compound, space group, theory, incompressibility [GPa]
V4Fe5Ga, "P4/mmm, No. 123", PET-OMat-S (machine-learned potential), 182
RbAg2AuSe2, "C2/m, No. 12", HSE, 10
La3LuTe2SeS, "Pm, No. 6", r²SCAN, 68
SrPdSb, "P63/mmc, No. 194", PET-OMat-S (machine-learned potential), 54
Ta5Nb3N12, Pm, PET-OMAD-S (machine-learned potential), 322
Pd3PtSi8, "C2/m, No. 12", MACE-MPA-0 (machine-learned potential), 152
BaCa2La3Ge3Sn3, "C2, No. 5", SevenNet-0 (machine-learned potential), 43
CaZnAl, "Imm2, No. 44", GGA-PBEsol, 54